First-principles data

Compound; Case; Theory; Remark; Passivation reaction energy (negative if exothermic) exchanging atoms with black P and Si (Fermi level at mid-gap of Si0.5Ge0.5) [eV]
SiO2/Si0.5Ge0.5(001) interface with the Si0.5Ge0.5 strained to Si; Si dangling bond (backed by two Si and one Ge, a centre of the Pb family) with P in place of the Si near the interface, 0.9 Å from interface 1 on the Si0.5Ge0.5 side; HSE; "one site in one model; not checked against measurements"; -1.52